Relaxed structures from a DFT study of a vacancy of S next to interstitial H in ZnS (F-43m)

They can include metastable forms, forms that only their symmetry keeps from distorting, and reference structures, such as a clean host or a free molecule. Many lattices were held, and may come from another functional. Learned potentials proposed many of the starting structures, and made any amorphous part.

A supercell with the defect (1 H, 31 S and 32 Zn atoms, charge -1), relaxed in r2SCAN:
64
Lattice="0 10.7803 0 -10.7803 0 0 0 0 10.7803" pbc="T T T"
Zn -5.35 0.04 0.046
H -1.292 4.098 0.046
Zn -8.128 8.042 0.04
Zn -10.766 0.046 0.058
Zn -8.139 2.671 0.057
Zn -5.344 5.404 0.058
Zn -2.719 8.031 0.057
S -3.921 1.469 1.284
S -6.738 4.037 1.348
S -9.553 6.618 1.281
S -1.353 9.433 1.349
S -9.59 1.498 1.432
S -3.892 6.58 1.432
S -6.74 9.431 1.357
Zn -8.165 0.066 2.642
Zn -5.324 8.005 2.642
Zn -2.686 0.046 2.687
Zn -5.344 2.704 2.687
Zn -8.14 5.354 2.682
Zn -0.036 8.03 2.682
Zn -0.51 3.141 2.757
Zn -2.249 4.88 2.757
S -6.731 1.341 3.999
S -6.755 6.733 3.994
S -9.437 9.415 3.994
S -4.049 9.439 3.999
S -1.366 1.331 4.092
S -9.448 4.044 4.069
S -4.059 4.024 4.092
S -1.346 6.723 4.069
Zn -8.081 2.692 5.354
Zn -2.738 2.652 5.429
Zn -10.748 5.422 5.42
Zn -5.41 5.394 5.363
Zn -8.08 8.09 5.354
Zn -2.698 8.089 5.354
Zn -10.777 10.761 5.363
Zn -5.401 10.769 5.363
S -9.401 1.316 6.709
S -6.732 4.036 6.728
S -1.348 4.042 6.736
S -4.074 6.769 6.709
S -6.74 9.431 6.735
S -1.354 9.438 6.728
S -4.079 1.311 6.778
S -9.397 6.773 6.764
Zn -10.757 2.671 8.042
Zn -2.719 5.413 8.042
Zn -5.418 2.688 8.109
Zn -8.038 5.402 8.084
Zn -10.769 8.132 8.084
Zn -5.396 8.093 8.109
Zn -8.077 10.774 8.109
Zn -2.702 10.752 8.109
S -1.315 1.329 9.401
S -9.374 4.011 9.363
S -4.061 4.075 9.401
S -1.379 6.796 9.363
S -6.749 1.346 9.477
S -6.72 6.74 9.473
S -4.043 9.421 9.477
S -9.43 9.45 9.473
Zn -0.118 5.272 10.577
Zn -2.502 2.888 10.679

A supercell with the defect (1 H, 31 S and 32 Zn atoms, charge -1), relaxed in HSE06:
64
Lattice="0 10.7803 0 -10.7803 0 0 0 0 10.7803" pbc="T T T"
Zn -5.353 0.037 0.046
H -1.298 4.092 0.043
Zn -8.124 8.046 0.039
Zn -10.763 0.044 0.06
Zn -8.141 2.673 0.059
Zn -5.346 5.407 0.06
Zn -2.717 8.029 0.059
S -3.923 1.467 1.285
S -6.74 4.04 1.349
S -9.553 6.618 1.278
S -1.35 9.43 1.349
S -9.595 1.502 1.437
S -3.888 6.576 1.438
S -6.74 9.43 1.36
Zn -8.164 0.07 2.642
Zn -5.32 8.006 2.642
Zn -2.681 0.043 2.685
Zn -5.346 2.709 2.685
Zn -0.501 3.131 2.749
Zn -2.259 4.889 2.749
Zn -8.142 5.359 2.682
Zn -0.031 8.028 2.682
S -6.73 1.342 3.999
S -6.755 6.735 3.993
S -9.435 9.415 3.993
S -4.048 9.44 3.999
S -1.363 1.328 4.091
S -9.446 4.04 4.067
S -4.063 4.027 4.091
S -1.35 6.725 4.067
Zn -8.079 2.691 5.359
Zn -2.734 2.656 5.42
Zn -10.752 5.418 5.412
Zn -5.412 5.397 5.365
Zn -8.077 8.093 5.356
Zn -2.7 8.091 5.359
Zn -10.774 10.758 5.365
Zn -5.401 10.769 5.363
S -9.402 1.315 6.713
S -6.733 4.037 6.73
S -1.349 4.041 6.735
S -4.075 6.769 6.713
S -6.739 9.432 6.737
S -1.353 9.437 6.73
S -4.078 1.312 6.776
S -9.399 6.771 6.76
Zn -10.76 2.671 8.044
Zn -2.719 5.411 8.044
Zn -5.417 2.687 8.109
Zn -8.04 5.406 8.083
Zn -10.765 8.131 8.083
Zn -5.395 8.096 8.11
Zn -8.074 10.775 8.11
Zn -2.703 10.753 8.109
S -1.315 1.326 9.404
S -9.374 4.011 9.363
S -4.064 4.075 9.404
S -1.379 6.796 9.363
S -6.75 1.347 9.48
S -6.72 6.742 9.474
S -4.043 9.42 9.48
S -9.428 9.45 9.474
Zn -0.117 5.273 10.578
Zn -2.512 2.878 10.681

A supercell with the defect (1 H, 31 S and 32 Zn atoms, charge -1), relaxed in PBEsol:
64
Lattice="0 10.7803 0 -10.7803 0 0 0 0 10.7803" pbc="T T T"
Zn -5.356 0.034 0.041
Zn -8.122 8.048 0.031
Zn -10.761 0.042 0.058
Zn -8.14 2.669 0.057
H -1.279 4.111 0.075
Zn -5.348 5.409 0.058
Zn -2.721 8.03 0.057
S -3.928 1.462 1.285
S -6.74 4.039 1.346
S -9.545 6.625 1.275
S -1.351 9.43 1.346
S -9.587 1.493 1.434
S -3.897 6.583 1.434
S -6.74 9.43 1.357
Zn -8.162 0.064 2.644
Zn -5.326 8.009 2.644
Zn -2.687 0.039 2.683
Zn -5.351 2.703 2.683
Zn -8.14 5.36 2.679
Zn -0.03 8.03 2.679
Zn -0.517 3.123 2.768
Zn -2.268 4.873 2.768
S -6.733 1.343 4.001
S -6.755 6.734 3.995
S -9.437 9.415 3.995
S -4.047 9.437 4.001
S -1.37 1.323 4.094
S -9.452 4.043 4.061
S -4.067 4.02 4.094
S -1.347 6.718 4.061
Zn -8.083 2.694 5.357
Zn -2.737 2.653 5.425
Zn -10.751 5.419 5.413
Zn -5.415 5.394 5.367
Zn -8.079 8.091 5.356
Zn -2.696 8.088 5.357
Zn -10.777 10.755 5.367
Zn -5.4 10.77 5.364
S -9.404 1.318 6.709
S -6.732 4.035 6.731
S -1.349 4.042 6.733
S -4.072 6.766 6.709
S -6.738 9.432 6.734
S -1.355 9.438 6.731
S -4.077 1.313 6.778
S -9.4 6.771 6.758
Zn -10.759 2.673 8.044
Zn -2.717 5.411 8.044
Zn -5.412 2.69 8.113
Zn -8.04 5.405 8.08
Zn -10.766 8.131 8.08
Zn -5.393 8.095 8.106
Zn -8.075 10.777 8.106
Zn -2.7 10.759 8.113
S -1.313 1.336 9.41
S -9.371 4.011 9.359
S -4.054 4.077 9.41
S -1.379 6.799 9.359
S -6.748 1.349 9.474
S -6.718 6.742 9.466
S -4.041 9.422 9.474
S -9.428 9.452 9.466
Zn -0.104 5.286 10.563
Zn -2.504 2.886 10.698

A supercell with the defect (1 H, 31 S and 32 Zn atoms, charge -1), relaxed in RPBE:
64
Lattice="0 10.7803 0 -10.7803 0 0 0 0 10.7803" pbc="T T T"
Zn -10.779 0.041 0.043
Zn -5.349 5.392 0.043
Zn -8.113 8.057 0.027
Zn -5.357 0.034 0.054
Zn -8.14 2.68 0.056
Zn -2.71 8.031 0.056
Zn -2.377 3.013 0.228
S -3.949 1.441 1.312
S -9.529 6.641 1.276
S -9.605 1.502 1.43
S -6.74 4.035 1.356
S -3.889 6.566 1.43
S -6.743 9.427 1.366
S -1.355 9.43 1.356
Zn -8.176 0.061 2.644
Zn -0.546 3.031 2.627
Zn -2.359 4.845 2.627
Zn -5.33 7.994 2.644
Zn -2.713 0.023 2.698
Zn -5.368 2.677 2.698
Zn -8.156 5.341 2.682
Zn -0.049 8.014 2.682
S -6.757 1.332 4.017
S -9.522 4.008 4.006
S -1.382 6.648 4.006
S -6.764 6.717 3.992
S -9.453 9.407 3.992
S -4.058 9.413 4.017
S -1.38 1.328 4.084
S -4.062 4.011 4.084
Zn -8.122 2.7 5.349
Zn -2.69 8.048 5.349
Zn -8.079 8.091 5.346
Zn -2.735 2.656 5.438
Zn -10.774 5.396 5.401
Zn -5.405 5.392 5.363
Zn -10.779 10.766 5.363
Zn -5.401 10.769 5.377
S -9.426 1.325 6.724
S -6.714 4.015 6.716
S -4.065 6.745 6.724
S -9.409 6.762 6.731
S -6.744 9.426 6.737
S -1.375 9.456 6.716
S -4.076 1.314 6.791
S -1.353 4.037 6.752
Zn -8.009 5.415 8.043
Zn -10.756 8.161 8.043
Zn -8.071 0.01 8.103
Zn 0 2.672 8.091
Zn -2.718 5.391 8.091
Zn -5.38 8.099 8.103
Zn -2.685 0.013 8.156
Zn -5.377 2.706 8.156
S -9.327 4.023 9.331
S -1.368 6.844 9.331
S -6.746 1.35 9.484
S -1.353 1.398 9.497
S -3.992 4.037 9.497
S -6.71 6.744 9.462
S -4.04 9.424 9.484
S -9.427 9.46 9.462
Zn -0.02 5.37 10.515
H -1.165 4.225 10.761
